First-principles data

| crystal | system | functional | remark | net Ru deposition per ALD cycle at 100 °C [atoms/nm²] |
|---|---|---|---|---|
| Ru growth on Ru(0001) by thermal ALD, half-cycle A: RuO4, half-cycle B: CH3CH(CH3)OH | doses: 10 Pa for 2 s then 100 Pa for 10 s, with 5 s purges | a mean-field microkinetic model on optB88-vdW//rev-vdW-DF2 (worse than guessing on published processes) | this model missed its lab check; no growth of Ru, with solid RuO2 favoured; that may be false, as this functional puts deposition too far uphill; not yet steady | 0.00 |